DFT results

ScSbTe (Pnma), (010) slab, 6.1 Å slab | r2SCAN meta-GGA | density of states within about 0.2 eV of the Fermi energy 0.573 states/eV per atom
Co2PtNi2Al5 (P4mm), neutral Al-on-Ni antisite (site 1 of 2), 40-atom cell | r2SCAN+rVV10 | density of states within about 0.4 eV of the Fermi energy 0.429 states/eV per atom
CaY2Te3 (P-3m1), (11-20) slab, 8.7 Å slab | SevenNet-0 (machine-learned potential) | specific surface energy 0.4 J/m^2
Sc3Cu4Si4 (C2/m), neutral Si vacancy (3-fold site), 33-atom cell, from the pure elements | r2SCAN meta-GGA | E_form 3.0 eV
Mg2SnZnO4 (Pmm2) | DD-RSH-CAM | calculated largest Eg near the Fermi energy 2.256 eV | calculated energy separation between the highest filled and lowest empty states 2.256 eV
MgSc2MoO6 (R3), neutral O_i defect, supercell size: 40 atoms, reference: pure elements | BEEF-vdW (remark: doubtful: it includes the strain energy of another functional's geometry) | E_form -0.9 eV
TiVCSi (Pmm2), neutral V vacancy (12-fold site), 32-atom cell | r2SCAN meta-GGA | maximum atomic displacement in the host lattice 0.297 Å
ordered In0.75Ga0.25Te0.25S0.75 (Pm), neutral In_Ga defect, supercell size: 32 atoms, reference: pure elements | DFT-LDA (remark: doubtful: it includes the strain energy of another functional's geometry) | E_form -0.1 eV
GeHfO3 (R3m), (11-20) surface, 8.6 Å film | HSE06 hybrid DFT | calculated band gap 4.1 eV
Ba3RuCu2O9 (P-3m1), neutral H_i defect, simulation box of 30 atoms | BEEF-vdW | density of states within about 0.4 eV of the Fermi energy 0.452 states/eV per atom | spin polarization ratio near the Fermi energy 40.13 % | net spin magnetic moment per cell 3.511 μB | highest spin moment of any atom 1.082 μB
V3AlN (Cmcm) | PBEsol+DMFT | largest long-lived d-shell local moment in the paramagnetic state 0.268 μB | largest unscreened (instantaneous) d-shell local moment 1.863 μB | quasiparticle mass renormalization 1.359
VIr8, (110) film, about 11 Å thick ({100} on the underlying cubic axes), with Co for the outermost Ir | SOGGA | E_vac − EF 4.4 eV
Hf3Ge2 (P4/mbm), Ca substituting for Hf (4-fold site), 1 in 18 | DFT (PBEsol) | density of states within about 0.4 eV of the Fermi energy 0.625 states/eV per atom
Y2ZrZn3 (P-3m1), (10-10) surface, 12.6 Å film | HISS (remark: doubtful: it includes the strain energy of another functional's geometry) | specific surface energy 1.4 J/m^2
Sc2GeS (R-3m), (10-10) surface, 6.4 Å film | HSE06 hybrid DFT (remark: doubtful: it includes the strain energy of another functional's geometry) | specific surface energy 1.6 J/m^2
Fe6ZrGe4 (R-3m) | SOGGA (remark: not the ground state) | density of states within about 0.4 eV of the Fermi energy 0.942 states/eV per atom | spin polarization ratio near the Fermi energy -23.49 % | highest spin moment of any atom 2.265 μB
TlC4O2F2 (P-1), P substituting for O (site 2 of 2), 12.5% P | SOGGA11-X (remark: doubtful) | calculated largest Eg near the Fermi energy 2.522 eV
Y4PtGa12 (Im-3m), Sn_Ga defect (12-fold site), 1 out of 24 | BEEF-vdW (remark: doubtful: it includes the strain energy of another functional's geometry) | substitution energy 0.6 eV
CdCr2SnO6 (R3) | AK13 | highest spin moment of any atom 2.976 μB
MnCo2Al3 (P4/mmm) | PET-OMat-S (machine-learned potential) | bulk modulus K 158 GPa
Cr3Si-type Ti3Pt, Y_Pt defect, with 12.5% yttrium | HSE06 hybrid DFT | density of states within about 0.4 eV of the Fermi energy 0.730 states/eV per atom
Rh7Ni (Immm) | r2SCAN meta-GGA | net magnetic moment μ 0.4 μB/atom
SrPtAs (I41md), (100) slab, 12.8 Å slab | r2SCAN meta-GGA (remark: doubtful) | density of states within about 0.2 eV of the Fermi energy 0.412 states/eV per atom
Co3Pd (P63/mmc) | r2SCAN meta-GGA | net magnetic moment μ 1.5 μB/atom
Li2SrSe2 (P-3m1), (11-20) slab, 12.9 Å slab | HSE12s | calculated band gap 3.6 eV
Y2Mn3FeSi4 (P-4m2), Ni_Fe defect, 1 out of 4 | N12 (remark: doubtful: it includes the strain energy of another functional's geometry) | substitution energy -0.3 eV
In2AlF6 (C2/m), (010) slab, 14.5 Å slab | DFT (PBEsol) | specific surface energy 0.2 J/m^2
Ag2TcBr6, Zn_Ag defect in a sheet, 1 out of 8 | DFT (PBEsol) | substitution energy -1.4 eV
CuO (P42/mmc) | WC | density of states within about 0.4 eV of the Fermi energy 0.575 states/eV per atom
Ca2MnI6 (P-31m), sheet, 2 layers | HSE06 hybrid DFT | E_vac − E_CBM 2.8 eV
Cs2MoCl4I2 (I4/mmm), neutral Va_Cs defect, supercell size: 36 atoms, reference: pure elements | HSE06 hybrid DFT (remark: doubtful: it includes the strain energy of another functional's geometry) | E_form 4.7 eV
Mg4MnPd5 (P4/mmm) | DFT (PBEsol) (remark: not the ground state) | heat of formation -0.6 eV atom⁻¹